First-principles data

We ran MACE-MPA-0 (machine-learned potential) on silver(II) sulphate (space group I-4) (remark: doubtful: it relaxed to a cell whose proportions differ from the given one's by over 8%) and found that its mean atomic volume is 16 Å^3/atom.

We ran DFT-r2SCAN on V6Pt7 (space group R-3m) (remark: doubtful) and found that its mean atomic volume is 15 Å^3/atom.

When Ba2Cu2PBiO (space group Cm) is calculated with DFT-PBEsol, the mean atomic volume is 23 Å^3/atom.

We ran PET-MAD-S 1.6 (machine-learned potential) on PdPbI6 (space group R-3m) and found that its mean atomic volume is 41 Å^3/atom.

When La3Zn4Si2 (space group P-62m) is calculated with DFT-HSE06, the mean atomic volume is 22 Å^3/atom.

When Cu4In3Bi (space group C2/c) is calculated with PET-MAD-S 1.6 (machine-learned potential), the mean atomic volume is 19 Å^3/atom.

We ran optPBE-vdW on YCoZn4 (space group F-43m) (at 7.5 GPa) and found that its mean atomic volume is 15 Å^3/atom.

We ran EAM (force field) on FeCo9Pt2 (space group P3m1) (+1% isotropic strain within the (11-20) plane) and found that its mean atomic volume is 12 Å^3/atom.